[PBEsol] Ti2C (space group R-3m): computed band gap = 0.00 eV
[r2SCANh] orthorhombic ordered Zr0.25Ti0.75O2 (space group #21), +0.5% uniaxial strain along [010]: computed band gap = 3.48 eV
[GW (G0W0 from PBE)] strontiofluorite (SrF2): computed band gap = 9.95 eV
[LDA] orthorhombic Sc2AlN3 (space group #71): computed band gap = 0.31 eV
[r2SCAN+D3(BJ)] WTaS2Se2 (space group Pm): computed band gap = 0.00 eV
[rev-vdW-DF2] tetragonal PbSnO2 (space group #129): computed band gap = 0.68 eV
[GW (G0W0 from PBE)] RbAu3PI (space group P3m1): computed band gap = 0.31 eV
[r2SCAN] monoclinic ordered Hf0.75Zr0.25N (space group #12), -1.5% uniaxial strain along [010]: computed band gap = 0.00 eV
[HSEsol] tetragonal Ba3Bi2O6 (space group #139): computed band gap = 0.95 eV
[PBE] rhombohedral perovskite BiAlO3: computed band gap = 2.88 eV
[PBEsol] AuCo3In4 (space group P3m1): computed band gap = 0.00 eV
[PBEsol] orthorhombic Cs2Ni3P2I2 (space group #42), +1% biaxial strain in the (100) plane: computed band gap = 1.21 eV